Computed values

Compound & Space group & System & Theory & Remark & Result \\
\hline
MoOS & F$\bar{4}$3m, No. 216 & shear strain of +3.6% between the [001] and [110] directions & PBE0@PBE & - & calculated band gap 2.6 eV \\
V$_{2}$Te$_{3}$ & R$\bar{3}$, No. 148 & ε$_{biax}$ = -2% in the (0001) plane & PET-OMat-S (machine-learned potential) & - & energy relative to the unstrained cell 4.300 meV/atom; mean in-plane stress, positive in tension -1.333 GPa \\
Sc$_{2}$Ge$_{2}$O$_{5}$ & P$\bar{3}$m1, No. 164 & - & rVV10 & - & formation energy -2.3 eV per atom \\
GeBi$_{2}$Sb$_{2}$Te$_{7}$ & P$\bar{3}$m1, No. 164 & - & DFT (LDA) & - & calculated smallest direct gap 0.234 eV \\
1T-HfSe2 & P-3m1 & -1% biaxial strain in the (0001) plane & DFT (LDA) & without LO-TO splitting & highest zone-center phonon 224 cm⁻¹ \\
Be$_{2}$BiI & P3m1, No. 156 & - & PBE+D3(BJ) & - & volume 25 Å³ per atom \\
Sb3BiSe2Te4 & - & sheet & DFT-PBE & - & calculated band gap 0.7 eV \\
GaAl$_{4}$Sb$_{5}$ & Imm2, No. 44 & ε$_{biax}$ = +0.75% in the (100) plane & DFT-PBEsol & - & energy relative to the unstrained cell 1.078 meV/atom; mean in-plane stress, positive in tension 0.807 GPa \\